| Crystal | Case | Functional | Remark | Result |
|---|---|---|---|---|
| Σ11 (332)[1-10] symmetric tilt grain boundary in rock-salt TiC | - | r²SCAN + Landauer transport | this method missed its lab check on pure metals' clean boundaries; may not be converged | area-specific resistance 11.9 fΩ m²; electron reflection coefficient R (mean) 79.8 %; Landauer conductance per unit cross-sectional area 0.06711 ×10¹⁵ S/m² |
| the Σ9 (110)/(-7-78)[1-10] asymmetric tilt grain boundary in bcc Ta | - | PBEsol + Landauer transport | the same calculation in r2SCAN missed its lab check; may depend on the cell's size | area-specific resistance 1.07 fΩ m²; mean probability of electron backscattering into the (110) grain for incidence from that grain 65.2 %; mean probability of electron backscattering into the (7̄7̄8) grain for incidence from that grain 65.4 %; Landauer conductance per unit cross-sectional area 0.6113 ×10¹⁵ S/m² |
| fcc Ir(111) / Ir2Si-terminated MnP-type IrSi(101) junction | from bottom to top, 12:3 cell coincidence, strain no more than 1.8%, close-packed rows aligned | PBEsol+SOC + Landauer transport | the same calculation in r2SCAN missed its lab check on sharp joins of pure metals; an idealized interface; may not be converged | area-specific resistance 5.51 fΩ m²; ⟨R⟩ for electrons impinging from the bottom Ir lead 92.9 %; mean backscattering probability for electrons from the upper IrSi 44.4 %; Landauer conductance per unit cross-sectional area 0.1246 ×10¹⁵ S/m² |
| the asymmetric 33.6° grain boundary (-2 -13 5)/(-3 -3 2) (Σ33) in L12 Zr3Al | - | r²SCAN + Landauer transport | this method missed its lab check on pure metals' clean boundaries; a lower structure may exist; may depend on the cell's size | area-specific resistance 3.03 fΩ m²; mean probability of electron backscattering into the (2̄ 1̄3 5) grain for incidence from that grain 61.2 %; mean probability of electron backscattering into the (3̄ 3̄ 2) grain for incidence from that grain 60.0 %; Landauer conductance per unit cross-sectional area 0.2002 ×10¹⁵ S/m² |
| the (11-26)[1-100] symmetric tilt grain boundary in hcp Zr | - | PBEsol + Landauer transport | the same calculation in r2SCAN missed its lab check; a lower structure may exist; may depend on the cell's size | area-specific resistance 1.89 fΩ m²; electron reflection coefficient R (mean) 54.0 %; Landauer conductance per unit cross-sectional area 0.2858 ×10¹⁵ S/m² |
| the (40-41) twin boundary in WC-type WC | - | LAK + Landauer transport | the same calculation in r2SCAN missed its lab check on pure metals' clean boundaries; a lower structure may exist | area-specific resistance 15.3 fΩ m²; electron reflection coefficient R (mean) 75.7 %; Landauer conductance per unit cross-sectional area 0.04952 ×10¹⁵ S/m² |